First-principles data

Formula & Space group & Case & Method & Remark & Core-level Ge 2p binding-energy shift (relative to the perfect crystal) [eV] & Initial-state part of the Ge 2p shift (relative to the perfect crystal) [eV] & Final-state (screening) part of the Ge 2p shift (relative to the perfect crystal) [eV] \\
\hline
diamond-cubic Ge & Fd-3m & Ag on Ge's site, at the measured lattice, charge +1, atom: Ge with 4 Ge at 2.45 to 2.48 Å, 4.0 Å from the defect & r2SCAN ΔSCF & such values missed their lab check; the ground state's spin is unsure; one k-point can split like atoms by about 0.3 eV & 0.08 & 0.14 & -0.06 \\